Calculated properties

## Cd₃In₂SnO₈ (#8)
LDA results
mean distance from In to its 5 nearest neighbours: 2.082 Å

## InAuS3 (Cc)
GGA-PBEsol results
mean distance from In to its 5 nearest neighbours: 2.568 Å